α-cristobalite SiO₂(101) slab with 4.9 single Si–OH groups per square nanometer of surface, reaction Zn-O-H* + ZnEt2 → Zn-O-ZnEt* + C2H6 (next cycle's ligand exchange; following O-H* + ZnMe2 → O-ZnMe* + CH4 and then O-ZnMe* + H2O → O-Zn(OH)* + CH4; the grafted Zn is bonded to one O and one OH of the surface), simulation cell of area 1.63 nm² by transition-state theory on rev-vdW-DF2//r2SCAN+rVV10 (remark: r2SCAN+rVV10 missed its lab check on barriers; a barrierless path may exist; the reference surface relaxed to a lower form) => log10 of the rate constant (s⁻¹) for reaction from the adsorbed state at 300 °C 4.3, log10 of the rate constant (s⁻¹) for reaction from the adsorbed state at 400 °C 5.5